Ag2Al (space group P-62m), Ag_{Al}^{×} center (site 2 of 2), 27-atom supercell, Al-rich conditions by OFR2 (remark: doubtful: it includes the strain energy of another functional's geometry) => defect formation energy -0.1 eV
Ca6GeO8 (space group Fm-3m), neutral Ca vacancy, 30-atom cell, from the pure elements by SevenNet-0 (machine-learned potential) => defect formation energy 7.9 eV
NiSb2 (space group Pa-3), neutral B interstitial, 24-atom cell, Ni-rich by r²SCAN => defect formation energy 1.8 eV
Sc2Te3 (space group P-1), Va_{Te}^{×} center (site 3 of 6), 40-atom supercell, Sc-rich conditions by r²SCAN => defect formation energy 1.0 eV
PdNb2Se6 (space group C2/m), Va_{Se}^{×} center (site 3 of 3), 27-atom supercell, referenced to the pure elements by r²SCAN (remark: doubtful: it includes the strain energy of another functional's geometry) => defect formation energy 1.6 eV
Nb2MoCrN4 (space group C2/m), N_{i}^{×} center, 32-atom supercell, referenced to the pure elements by HSE06 (remark: doubtful: it includes the strain energy of another functional's geometry) => defect formation energy 2.5 eV
CdGa5Al5O16 (space group Cm), Va_{O}^{×} center (site 8 of 12), 27-atom supercell, referenced to the pure elements by LDA (remark: doubtful: it includes the strain energy of another functional's geometry) => defect formation energy 5.5 eV
Ta2MoVS8 (space group Pmm2), H_{i}^{×} center, 24-atom supercell, referenced to the pure elements by BEEF-vdW (remark: doubtful: it includes the strain energy of another functional's geometry) => defect formation energy 0.1 eV
Pt4Pd3Al (space group I4/mmm), Al_{Pd}^{×} center (next to 4 Pd and 8 Pt), 32-atom supercell, referenced to the pure elements by PBEsol => defect formation energy -2.3 eV
BaZnIn3 (space group I4mm), B_{i}^{×} center, 25-atom supercell, referenced to the pure elements by HSE06 (remark: doubtful: it includes the strain energy of another functional's geometry) => defect formation energy 3.0 eV
MgPt6Bi (space group P4/mmm), Va_{Pt}^{×} center (next to 4 Mg and 8 Pt), 32-atom supercell, referenced to the pure elements by r²SCAN => defect formation energy 1.7 eV
CoI3 (space group C2/m), H_{i}^{×} center, 32-atom supercell, I-rich conditions by r²SCAN (remark: doubtful: it includes the strain energy of another functional's geometry) => defect formation energy 0.9 eV
Sr2ScAu4Ga3 (space group P-4m2), Sc_{Ga}^{×} center (4-fold site), 30-atom supercell, referenced to the pure elements by r²SCAN => defect formation energy 0.4 eV
durangite (NaAlAsO4F), Va_{F}^{×} center, 32-atom supercell, referenced to the pure elements by SevenNet-l3i5 (machine-learned potential) => defect formation energy 5.3 eV
Ti2MnFeRh2Al2 (space group P-4m2), Va_{Rh}^{×} center (site 1 of 2), 32-atom supercell, referenced to the pure elements by r2SCAN+rVV10 (remark: doubtful) => defect formation energy 3.4 eV
Ni5Si2 (space group Cccm), Va_{Ni}^{×} center (13-fold site), 28-atom supercell, Si-rich conditions by SCAN+rVV10 (remark: doubtful: it includes the strain energy of another functional's geometry) => defect formation energy 0.9 eV
Co4Cu7Al (space group Cm), Va_{Co}^{×} center (next to 1 Al, 2 Co and 9 Cu), 36-atom supercell, referenced to the pure elements by r²SCAN (remark: doubtful: it includes the strain energy of another functional's geometry) => defect formation energy 0.9 eV
Mg3ZrIr4 (space group P4/mmm), neutral Mg-on-Ir antisite, 32-atom cell, from the pure elements by r²SCAN => defect formation energy 0.7 eV
TaNb5As2P4 (space group Cm), Va_{As}^{×} center (site 1 of 2), 36-atom supercell, referenced to the pure elements by r2SCAN+D3(BJ) => defect formation energy 4.2 eV
MnAt2 (space group C2/m), Va_{At}^{×} center, 36-atom supercell, Mn-rich conditions by mBEEF (remark: doubtful: it includes the strain energy of another functional's geometry) => defect formation energy 1.5 eV
Ca2Cu3InGa4 (space group P-4m2), neutral In-on-Ca antisite, 30-atom cell, from the pure elements by HSE06 (remark: doubtful: it includes the strain energy of another functional's geometry) => defect formation energy 2.2 eV
InAl3P2Sb2 (space group P3m1), neutral In-on-P antisite (next to 3 Al and 1 In), 32-atom cell, from the pure elements by PBEsol (remark: doubtful) => defect formation energy 2.5 eV
Ru7CoAl8 (space group Cmmm), Co_{Ru}^{×} center (site 1 of 4), 32-atom supercell, referenced to the pure elements by mBEEF (remark: doubtful: it includes the strain energy of another functional's geometry) => defect formation energy 0.2 eV
VTiTaO6 (space group P42nm), neutral O interstitial, 36-atom cell, from the pure elements by r²SCAN => defect formation energy 1.4 eV
ordered Hf2Ge0.5Si0.5 (space group I422), Ge_{Si}^{×} center, 24-atom supercell, referenced to the pure elements by r²SCAN => defect formation energy 0.2 eV
CdHgTe2 (space group P21/c), neutral Te vacancy (site 2 of 2), 32-atom cell, from the pure elements by LDA (remark: doubtful: it includes the strain energy of another functional's geometry) => defect formation energy 1.5 eV
MgScIr4Ga2 (space group P4/mmm), Ga_{Mg}^{×} center, 32-atom supercell, referenced to the pure elements by SevenNet-l3i5 (machine-learned potential) => defect formation energy -0.2 eV
Hf3ZrN (space group Pm-3m), Va_{Zr}^{×} center, 35-atom supercell, referenced to the pure elements by r²SCAN => defect formation energy 2.8 eV
Sr2RuRhSi2 (space group P-4m2), Rh_{Si}^{×} center, 24-atom supercell, referenced to the pure elements by HSE06 (remark: doubtful: it includes the strain energy of another functional's geometry) => defect formation energy 2.4 eV
In5Al2P4Sb3 (space group Cm), Va_{Sb}^{×} center (next to 4 In), 42-atom supercell, referenced to the pure elements by PBEsol => defect formation energy 1.3 eV
Nb8Rh (space group I4/mmm), Va_{Nb}^{×} center (next to 13 Nb and 1 Rh), 27-atom supercell, Rh-rich conditions by r²SCAN => defect formation energy 2.9 eV
Ta3Cr (space group P4/mmm), B_{i}^{×} center, 32-atom supercell, Cr-rich conditions by vdW-DF2 (remark: doubtful: it includes the strain energy of another functional's geometry) => defect formation energy 0.6 eV